First-principles data

Task: estimate the PBEsol result for the Li-Zn-Sc-Ni compound LiZn3Sc8Ni4 (space group I4/mmm, #139).
Answer: density of states within about 0.4 eV of the Fermi level 0.741 states/eV per atom and energy of mixing from LiSc2Ni and ZnSc2Ni in the P4/mmm structure -6.749 meV/atom

Q: What does r2SCAN give for a neutral Cu-on-Ge antisite in CaCu2GaGe (space group Imm2) (25-atom cell)?
A: The density of states within about 0.4 eV of the Fermi level is 0.393 states/eV per atom.

Task: estimate the r2SCAN result for the Mg-Hf-Zr compound MgHf4Zr5 (space group P4/mmm, #123).
Answer: density of states within about 0.4 eV of the Fermi level 1.190 states/eV per atom

Q: What does PBEsol give for a neutral Si vacancy (site 5 of 5) in Mo4Ge3Si5 (space group P4mm) (48-atom cell)?
A: The density of states within about 0.4 eV of the Fermi level is 0.279 states/eV per atom.

Task: estimate the PBEsol result for Bi incorporated on the Si sublattice in Mg2Pd3Si (magnesium palladium silicide) (space group R-3m, #166) (1-in-4 replacement).
Answer: density of states within about 0.4 eV of the Fermi level 0.288 states/eV per atom

Q: What does BEEF-vdW give for Ni8Sn2Sb (nickel tin antimonide) (space group Immm, #71)?
A: The density of states within about 0.4 eV of the Fermi level is 0.770 states/eV per atom.

Task: estimate the PBEsol result for V2Cr2GaSe8 (space group Imm2).
Answer: density of states within about 0.4 eV of the Fermi level 0.443 states/eV per atom, spin polarisation near the Fermi level -35.26 % and largest spin moment on one atom 2.321 μB

Q: What does LDA give for P substituting for S (site 3 of 3) in Sc2Ge3S3Te3 (space group R3m) (16.7% P)?
A: The density of states within about 0.4 eV of the Fermi level is 0.299 states/eV per atom.

Q: What does GAM give for a neutral Te vacancy in Ir2AuTe4 (space group Fd-3m) (56-atom cell)?
A: The density of states within about 0.4 eV of the Fermi level is 0.401 states/eV per atom.

Task: estimate the WC result for In incorporated on the Zn sublattice in Y-Zn-Bi compound Y5Zn2Bi (space group I4/mcm, #140) (1-in-8 replacement).
Answer: density of states within about 0.4 eV of the Fermi level 1.002 states/eV per atom

Task: estimate the r2SCAN+D3(BJ) result for Te incorporated on the S sublattice in MoNbSSe3 (space group Pmm2, #25) (1-in-4 replacement).
Answer: density of states within about 0.4 eV of the Fermi level 0.479 states/eV per atom

Q: What does PBEsol give for Pt incorporated on the Ag sublattice in Au-Ag compound Au2Ag (space group I4/mmm, #139) (1-in-9 replacement) (remark: doubtful)?
A: The density of states within about 0.4 eV of the Fermi level is 0.244 states/eV per atom.

Q: What does PBEsol give for Hf3Ti4TaN8 (space group R-3m)?
A: The density of states within about 0.4 eV of the Fermi level is 0.385 states/eV per atom.

Task: estimate the SOGGA11 result for NbWRuCo5 (space group Pmm2).
Answer: density of states within about 0.4 eV of the Fermi level 0.991 states/eV per atom

Q: What does optPBE-vdW give for the Hf-V-Bi compound HfV3Bi2 (space group Cmcm, #63) (remark: doubtful)?
A: The density of states within about 0.4 eV of the Fermi level is 0.696 states/eV per atom, the spin polarisation near the Fermi level is -27.27 % and the largest spin moment on one atom is 0.747 μB.

Task: estimate the LDA result for Y2Cu4AlGe3 (yttrium copper aluminum germanide) (space group C222, #21).
Answer: density of states within about 0.4 eV of the Fermi level 0.319 states/eV per atom

Q: What does PBEsol give for the Mo-Al compound MoAl5 (space group R-3c, #167)?
A: The density of states within about 0.4 eV of the Fermi level is 0.274 states/eV per atom.

Task: estimate the r2SCAN result for P substituting for Se in Pd8Zn2Se (space group P4/mmm) (1 in 4).
Answer: density of states within about 0.4 eV of the Fermi level 0.629 states/eV per atom

Task: estimate the r2SCAN result for Zn incorporated on the Co sublattice (site 4 of 4) in Co-Ag-Cu compound Co2AgCu2 (space group P3m1, #156) (doped with 25% zinc).
Answer: density of states within about 0.4 eV of the Fermi level 0.495 states/eV per atom, spin polarisation near the Fermi level -44.05 %, net spin moment of the cell 5.362 μB and largest spin moment on one atom 1.886 μB

Q: What does HSE12 give for Sb substituting for W (site 3 of 3) in V2W3C2N3 (space group P3m1) (1 in 12)?
A: The density of states within about 0.4 eV of the Fermi level is 0.145 states/eV per atom.

Task: estimate the r2SCAN result for the neutral Si vacancy in Ti6Ge2Si (space group P31m, #157) (54 atoms per supercell).
Answer: density of states within about 0.4 eV of the Fermi level 0.686 states/eV per atom

Q: What does SG4 give for L12 Ni3Ge?
A: The density of states within about 0.4 eV of the Fermi level is 0.697 states/eV per atom.

Task: estimate the HSE06 result for F substituting for B in alpha-MoB2 (space group P6/mmm) (1 in 16).
Answer: density of states within about 0.4 eV of the Fermi level 0.331 states/eV per atom

Task: estimate the v2-sregTM result for Ag substituting for Ge in Fe3Ge (space group Fm-3m) (1 in 8).
Answer: density of states within about 0.4 eV of the Fermi level 0.930 states/eV per atom, spin polarisation near the Fermi level -41.36 %, net spin moment of the cell 52.15 μB and largest spin moment on one atom 2.512 μB